[r2SCAN ΔSCF on r2SCAN+rVV10 geometries] Si₀.₅Ge₀.₅(100) with Si–OH and Ge–H on every dimer, alternating sides along the dimer row, N atom (in C8H25HfN4; bonded to H, 2 C and Hf) of reacted Hf(NMe2)4 (turned into C8H25HfN4 (with H from the slab, on O)), coverage 0.82 per nm² (remark: its lab check passed, but had no case like this; one random arrangement of the alloy; other products may be lower): BE(N 1s) relative to E_vac of the surface prior to adsorption (single-line experimental calibration) = 404.20 eV
[rev-vdW-DF2] Ge(100)-(2×1), with one SH and one H on each dimer, and every SH on the same side of the row, band of the bend of SH bonded to Ge (the higher in wavenumber of 2 such; one mode per cell) at the reacting site before the step S-H* + HfCl4 → S-HfCl3* + HCl, 1.3 nm² cell (remark: not checked against measurements): integrated IR absorption intensity per cell, polarised along the surface normal = 0.3 km/mol
[r2SCAN+rVV10 on rescaled r2SCAN geometries] orthorhombic RhSi in Pnma, no. 62, P interstitial, most stable site, P taken from PH3 with release of H2 (remark: not checked against measurements; the lowest interstitial has a host atom off its site, which may take a high barrier to reach; in the undisturbed crystal it would dissolve less, bind to vacancies more strongly and perhaps move faster): dissolution energy neglecting zero-point vibrations = 2.38 eV, solution energy including r2SCAN zero-point energy = 2.19 eV
[r2SCAN meta-GGA] a-InGaZnO₄ (cooling rate 270 K/ps), Zn atom (bonded to 3 O; to 5 O without the defect; 2.27 Å from the defect) at an O vacancy with one H 4.0 Å away (charge +1; as H on metal; the missing O was bonded to 1 In and 2 Zn; the metals nearest to the vacant site are Zn at 1.8 Å, In at 2.2 Å, Zn at 2.3 Å, In at 2.8 Å and Ga at 3.1 Å) (remark: not checked against measurements; a learned potential made the glass; includes a lasting rearrangement of the glass; without the cell's charged background, about 0.2 eV higher per unit of positive charge; with the core hole its sign may differ): initial-state zinc 1s core-electron binding energy minus its mean value in the film without defects = 0.75 eV, ΔEB(Zn 1s, initial state) with respect to the same site in the defect-free cell = 1.10 eV
[CCSD(T)//ωB97X-D3(BJ)] gas-phase dissociative electron attachment e⁻ + Mg(NEt2)(OH) → Mg(NEt2) + OH⁻ (remark: not checked against measurements): reaction threshold energy from thermochemistry at 0 K = 3.03 eV
[r2SCAN on HSE06 geometries] h-BN in P63/mmc, Be on B's site next to C on N's site, at the measured lattice, charge 0, spin 1, about C2v symmetry, nucleus: C with 2 B at 1.50 Å and 1 Be at 1.76 Å, part of the defect and with the most spin (remark: the ground state is unsure; in a test radical the isotropic part was over 25% off the all-electron value): isotropic ¹³C hyperfine coupling constant = 76.8 MHz, ¹³C anisotropic hyperfine parameter b (A∥ = a + 2b) = -33.0 MHz
[r2SCAN+rVV10] a-SiBCN containing 8 at.% H (Si₂₈B₂₄N₅₄C₈H₁₀ cell), reaction B-N + HBr → B-Br + H-N of one molecule with one B-N bond, at one 1.46 Å bond picked for a low transition state, with the attacked B bonded to 2 N and 1 C, and the leaving N to 1 B and 2 Si at angles of 109° and 114° to the bond (remark: this method missed its lab check on reaction energies; the glass is a bond-switching model; this glass's gap and easiest reactions may be those of defects; the molecule falls apart with no barrier; the attacked bond doesn't fully break): ΔEr with respect to the isolated gas molecule and the empty glass host (exothermic if < 0) = -1.21 eV
[HSE06 on r2SCAN geometries] amorphous In-Ga oxide (In:Ga = 2:1), In atom (bonded to 6 O at 2.10 to 2.29 Å), defect-free, quenched sample 8 (remark: such values missed their lab check, which had only other elements; a learned potential made the glass): indium-115 quadrupolar coupling C_Q = 176 MHz
[HISS] Si dangling bond (backed by one Ge, one O and one Si) with Sb in place of the Si near the interface of SiO2 on Si0.5Ge0.5(001) strained to Si, 0.7 Å into the Si0.5Ge0.5 from interface 2 (remark: one site in one model; not checked against measurements): passivation reaction energy (negative if exothermic) exchanging atoms with rhombohedral Sb and Si (Fermi level at mid-gap of Si0.5Ge0.5) = 0.37 eV
[r2SCAN molecular dynamics] cubic AlAs in F4̄3m, no. 216, aluminum recoil atom, bonded to 4 As, 144-atom cell at 0 K, kicked along [1 1 0.17], 28° from pointing at a bonded neighbour, on a line that passes 0.5 Å from the Al atom 4.0 Å ahead, one trajectory after a recoil of 17.2 eV: distance of the primary knock-on atom (PKA) from its initial position at 4.09 fs = 0.45 Å, distance of the primary knock-on atom (PKA) from its initial position at 5.14 fs = 0.56 Å, distance of the primary knock-on atom (PKA) from its initial position at 7.34 fs = 0.78 Å, distance of the primary knock-on atom (PKA) from its initial position at 11.14 fs = 1.10 Å, distance of the primary knock-on atom (PKA) from its initial position at 17.21 fs = 1.47 Å, distance of the primary knock-on atom (PKA) from its initial position at 24.36 fs = 1.87 Å
[rev-vdW-DF2] NH₃* → NH₂* + H* on Ir(111) precovered with 9.7 O/nm², 1.03 nm² cell (remark: this method missed its lab check on clean surfaces' barriers; the layer rearranges into a higher form than its reference, and a lower one may exist; the barrier may be too high, as the path starts above the reactants' lowest state; the search may have missed a lower arrangement of the layer): activation energy (Ea) relative to the adsorbed reactant state = 1.88 eV, Ea,rev (from separately adsorbed products) = 0.40 eV
[r2SCAN meta-GGA] layered hexagonal AlN alloyed with Mg and Si (8.33% and 8.33% of the cation sublattice, respectively), flat layers imposed, clamped to the wurtzite phase's (0001) plane at +1% biaxial strain, one quasi-random Al40Mg4Si4N48 cell (remark: not checked against measurements): a-axis length = 3.144 Å, lattice parameter c = 4.361 Å
[HSE06 hybrid DFT] Si(001)–Si₄O₅N₂ interface, added O atom (bonded to 1 H at 0.96 Å and 1 Si at 1.68 Å with an angle of 109°; 0.9 Å into the Si from the interface) at a Si dangling bond (backed by three Si, a centre of the Pb family) with added OH (charge 0; 0.7 Å into the Si from the interface) in a stack (remark: one small model of the interface): ground-state IAO charge of O = -0.84 e
[rev-vdW-DF2 on r2SCAN+rVV10 geometries] Ga₂O₃ glass, one Ne atom (remark: not checked against measurements; a learned potential made the glass; in some cells the barrier is only a lower bound for its path, or one of the path's saddles is unconfirmed, so the barrier may be too low, or a lower path may be missing): median permeation barrier over 5 cells (highest point on the lowest-barrier path through the glass, relative to the free gas) = 2.50 eV, energy barrier for diffusion along the easiest path through the glass (highest point minus lowest-energy site, median of 5 supercells) = 2.19 eV
[RPBE//rev-vdW-DF2] conversion of adsorbed MoO(NH₃)Cl₄ to adsorbed MoO(HCl)(NH₂)Cl₃ on Mo/N-terminated β-Mo₂N(001) (remark: this method puts whole depositions too far uphill): ΔrE for separately adsorbed species = 2.07 eV
[r2SCAN molecular dynamics] a-SiO₂ surface at a free OH coverage of 1.4 per nm², recoil ejection of Si from the surface, kick along the outward normal to the Si atom, which has 4 Si-O bonds to the surface and lies 1.27 Å below the highest atom, 1.45 nm² cell at 0 K, one trajectory after a recoil of 23.43 eV (remark: a learned potential made the glass): instantaneous restoring force experienced by Si at time 43.38 fs = 2.55 eV/Å, instantaneous restoring force experienced by Si at time 55.38 fs = 1.50 eV/Å, instantaneous restoring force experienced by Si at time 71.88 fs = 0.64 eV/Å, instantaneous restoring force experienced by Si at time 88.38 fs = 0.27 eV/Å